First-principles data

DFT-LDA run on wurtzite CdO (P63mc) (remark: doubtful) finished: shear modulus (Hill average) = 14.65 GPa, Young's modulus (Hill average) = 42.07 GPa, elastic constant C11 = 144.2 GPa, elastic constant C12 = 114.6 GPa, elastic constant C13 = 100.6 GPa, elastic constant C33 = 107.5 GPa